With DFT (LDA), we obtain for a Ga-for-Al substitution (Ga_Al) in a sheet of AlAsSiS (1 out of 12) a calculated widest band gap in the vicinity of the Fermi level of 1.882 eV and a calculated HOMO-LUMO energy gap ΔE_HL of 1.882 eV.

Calculations on neutral Sn on the Ni site (Sn_Ni) (site 1 of 3) in tetragonal SnNi₄Sr₂Sb₃ (space group P4̄m2) (30-atom supercell) with r2SCAN-L yield a N(E) within ~0.4 eV of E_F of 0.524 states/eV per atom.

With mBEEF, we obtain for tetragonal Au₂VNb₂ (space group I4/mmm) a calculated electronic band gap of 0.00 eV.

With DFT-r2SCAN, we obtain for the (010) surface of Zr2RhAu6 (space group C2/m) (3.8 Å film) a WF of 4.72 eV.

With DFT-HSE06, we obtain for a (101)-oriented tetragonal Zr₂La₂O₅Te₂ surface (space group I4/mmm) (12.2 Å thick) a calculated E_g (direct) of 1.578 eV.

Calculations on a slab model of the (101) surface of CaBaAsF (thickness: approx. 8 Å, indexing: ordered cell, substitution: Cd for outermost Ca) with EV93 yield an ionization potential (IP) of 3.67 eV.

With DFT-HSE06, we obtain for Pb substituting for Fe in FeSn2 (space group Fmmm) (1 in 12) a N(E) within ~0.4 eV of E_F of 0.393 states/eV per atom, a spin polarization around the Fermi energy of 1.10 %, a net spin magnetic moment per cell of 2.313 Bohr magnetons and a max. atomic spin moment m_s of 3.138 Bohr magnetons.

Calculations on In5Al3As4Sb4 (space group R3m) with DFT-r2SCAN yield a lattice parameter a of 4.373 Å and a length of lattice vector c of 85.74 Å.

With DFT-r2SCAN, we obtain for trigonal In₃CuNi (space group P3m1) a N(E) within ~0.4 eV of E_F of 0.243 states/eV per atom.

With DFT-PBEsol, we obtain for a (112̄0)-oriented trigonal PtSbSe surface (space group P3m1) (11.7 Å thick) a calculated electronic band gap of 0.00 eV.

Calculations on the (10-11) surface of AlB2-type YB2 (space group P6/mmm) (6.8 Å film) with DFT (LDA) yield a N(E) within ~0.2 eV of E_F of 0.460 states/eV per atom.

With HSE06+D3, we obtain for a sheet of PtS2Cl2 (space group C2/m) (2 layers) a calculated E_g (direct) of 1.392 eV.

Calculations on a (001)-oriented orthorhombic ZrLu₂O₅ surface (space group Cmcm) (16.1 Å thick) with DFT-HSE06 yield a calculated E_g (direct) of 4.612 eV.

Calculations on a (110)-oriented orthorhombic CdCu₂GeSe₄ surface (10.4 Å thick) with HISS yield an ionization potential (IP) of 5.80 eV.

With DFT-HSE06, we obtain for a (110)-oriented tetragonal AlZnCuNi surface (space group P4mm) (6.1 Å thick) a calculated electronic band gap of 0.00 eV.

Calculations on monoclinic CdSbP (space group C2) with PET-OMAD-S (machine-learned potential) yield a modulus of rigidity (Hill average) of 18.07 GPa, an isotropic Young's modulus in the Voigt–Reuss–Hill (VRH) scheme of 46.95 GPa, a ν_VRH of 0.299, a longitudinal sound speed in the polycrystalline material of 3.329 km/s, an isotropic aggregate V_S of 1.783 km/s and a Debye temperature from elastic constants of 200.6 K.

With DFT-PBEsol, we obtain for a neutral Cs vacancy (V_Cs) in Dion–Jacobson layered perovskite Nb₂BiCsO₇ (44-atom supercell) a net spin magnetic moment per cell of 1 Bohr magnetons and a max. atomic spin moment m_s of 0.111 Bohr magnetons.

With DFT-HSE06, we obtain for monoclinic Be₂Sn₂PbCdSe₆ (space group Pm) a calculated electronic band gap of 0.41 eV.

Calculations on a (112̄0)-oriented rhombohedral Ni₃Co surface (space group R3̄m) (6.1 Å thick) with MACE-MPA-0 (machine-learned potential) yield a surface energy of 2.80 J/m^2.

With DFT (LDA), we obtain for triclinic Hg₂Zn₂MgSe₂Te₃ (space group P1) an electron band mass of 0.06 m_e.

Calculations on PtNi2Cu3 (space group P3m1) with MACE-MPA-0 (machine-learned potential) yield a bulk modulus K of 166 GPa.

Calculations on MgTiCu4In2 (space group P4/mmm) with DFT-r2SCAN yield a N(E) within ~0.4 eV of E_F of 0.332 states/eV per atom.

With revTPSS, we obtain for monoclinic In₂Ag₂Te₃S (space group C2) (remark: doubtful: it includes the strain energy of another functional's geometry) a formation energy referenced to the I4̄2d phases of AgInTe₂ and AgInS₂ of 12.62 meV per atom.

With GAM, we obtain for a (001)-oriented rock-salt CeO surface (14.8 Å thick) a surface energy of 0.77 J/m^2.

Calculations on a (010)-oriented orthorhombic Ga surface (space group Cmcm) (12.0 Å thick) with DFT-PBEsol yield a N(E) within ~0.2 eV of E_F of 0.414 states/eV per atom.

Calculations on hexagonal AlYCO (space group P6₃mc) with r2SCAN+D3(BJ) yield a reciprocal of the direction-averaged inverse hole effective mass of 0.632 m_e.

With DFT-HSE06, we obtain for a (100)-oriented tetragonal Cu₅Ni₂Pt surface (space group I4/mmm) (3.6 Å thick) a magnetic moment of 0.25 μB/atom.

Calculations on Sn substituting for Ti in geikielite (MgTiO3) (space group R-3) (1 in 8) with DFT-r2SCAN yield a substitution energy of 4.98 eV.

Calculations on a W-for-Sc substitution (W_Sc) in trigonal Ga₃RuSc₃Ge₂ (space group P31m) (1 out of 9) with HSEsol yield a N(E) within ~0.4 eV of E_F of 0.203 states/eV per atom.

With DFT (LDA), we obtain for a neutral Cu-on-Ni antisite (next to 3 Al, 3 Cu and 6 Ni) in Ni2CuAl4 (space group R3m) (28-atom cell) a N(E) within ~0.4 eV of E_F of 0.440 states/eV per atom.

Calculations on monoclinic HgZn₃Se₂Te₂ (space group Cm) with Stillinger-Weber (force field) yield a bulk modulus K of 62 GPa.

With DFT-r2SCAN, we obtain for tetragonal SnCeS₄ (space group P4/mmm) a N(E) within ~0.4 eV of E_F of 0.673 states/eV per atom.